A (110) slab of tetragonal AlZnCuNi (space group #99) (6.1 Å film) was studied in PBEsol, where its workfunction equals 4.77 eV. Mo replacing Pb in rock-salt PbSe (space group #225) (1 in 16) was studied in rev-vdW-DF2 (remark: doubtful: the moment doesn't fit the electron count, so bands are partly filled on this k-mesh), where its M_tot per cell equals 3.002 μB and its largest on-site spin moment equals 2.357 μB.